DFT results

Fe4Pd3Ni (I4/mmm, tetragonal), -0.8% (001) biaxial strain | PBEsol | strain normal to the (001) plane: 0.835 %
Mo2Al3 (I4/mmm, tetragonal), -1.2% (001) biaxial strain | r2SCAN | strain normal to the (001) plane: 1.026 %
YAu4Ag2 (I4/mmm, tetragonal), -1% (001) biaxial strain | r2SCAN | strain normal to the (001) plane: 1.033 %
FePt2Ni (P4/mmm, tetragonal), -0.75% (001) biaxial strain | r2SCAN | strain normal to the (001) plane: 0.876 %
tetragonal strontium titanate, -1% (001) biaxial strain | PBEsol | strain normal to the (001) plane: 0.727 %
LaCoGe3 (I4mm, tetragonal), +2% (001) biaxial strain | r2SCAN | strain normal to the (001) plane: -1.411 %
ZrRh6Al (P4/mmm, tetragonal), -2% (001) biaxial strain | r2SCAN | strain normal to the (001) plane: 2.432 %
V5Ga4 (I4/mmm), +2.25% biaxial strain in the (001) plane | r2SCAN | strain normal to the (001) plane: -2.506 %
SnGe3Pb6 (I-4m2, tetragonal), -3% (001) biaxial strain | r2SCAN | strain normal to the (001) plane: 3.652 %
FeCo2Sn (P4/mmm, tetragonal), -1.6% (001) biaxial strain | PBEsol | strain normal to the (001) plane: 2.563 %
Fe4IrAl5 (P4/mmm, tetragonal), +0.8% (001) biaxial strain | PBEsol | strain normal to the (001) plane: -0.739 %
UAsTe (P4/nmm), +3% biaxial strain in the (001) plane | PBEsol | strain normal to the (001) plane: -3.737 %
CdHfF6 (P4/mmm, tetragonal), -0.75% (001) biaxial strain | r2SCAN | strain normal to the (001) plane: 0.160 %
KRb3Li4Te4 (I4mm, tetragonal), -1% (001) biaxial strain | HSE06 | strain normal to the (001) plane: 0.931 %
LaSc3Co4Ge2Si2 (I4mm, tetragonal), -2% (001) biaxial strain | r2SCAN | strain normal to the (001) plane: 2.551 %
SbGaO2Se (P4mm), +1.5% biaxial strain in the (001) plane | HSE06 | strain normal to the (001) plane: -1.169 %
Pb3Sn2Se5 (I4/mmm, tetragonal), +1% (001) biaxial strain | r2SCAN | strain normal to the (001) plane: -0.188 %
LaMnNP (P4/nmm), +1.5% biaxial strain in the (001) plane | PBEsol | strain normal to the (001) plane: -1.346 %
BaCuPS4 (I-4, tetragonal), +3% (001) biaxial strain | HSE06 | strain normal to the (001) plane: -5.627 %
YGe2 (I4_1/amd, tetragonal), +1% (001) biaxial strain | r2SCAN | strain normal to the (001) plane: -0.684 %
CuAl8 (I4/mmm), +2% biaxial strain in the (001) plane | r2SCAN | strain normal to the (001) plane: -1.339 %
SrNiCoSn2 (P4/nmm), -0.5% biaxial strain in the (001) plane | r2SCAN | strain normal to the (001) plane: 0.666 %
Zr8V (I4/mmm), -1.5% biaxial strain in the (001) plane | r2SCAN | strain normal to the (001) plane: 2.213 %
NbW8 (I4/mmm, tetragonal), +3% (001) biaxial strain | r2SCAN | strain normal to the (001) plane: -2.032 %
tetragonal bilayer strontium ruthenate, -2.4% (001) biaxial strain | r2SCAN | strain normal to the (001) plane: 1.728 %
KAlSe2 (I4/mcm), -1.2% biaxial strain in the (001) plane | HSE06 | strain normal to the (001) plane: 0.233 %
WPd2Pt (I4/mmm, tetragonal), +1.5% (001) biaxial strain | r2SCAN | strain normal to the (001) plane: -1.659 %
Sc3Cu4 (I4/mmm), +0.8% biaxial strain in the (001) plane | r2SCAN | strain normal to the (001) plane: -0.940 %
CuAgB2Se4 (I-4, tetragonal), +1% (001) biaxial strain | HSE06 | strain normal to the (001) plane: -1.312 %
ScTa2Ga4 (I4/mmm), +0.75% biaxial strain in the (001) plane | r2SCAN | strain normal to the (001) plane: -0.387 %
Y4AuZn (P4/mmm, tetragonal), +2.4% (001) biaxial strain | r2SCAN | strain normal to the (001) plane: -2.558 %
V2Sn (I4/mmm, tetragonal), +1.5% (001) biaxial strain | r2SCAN | strain normal to the (001) plane: -1.461 %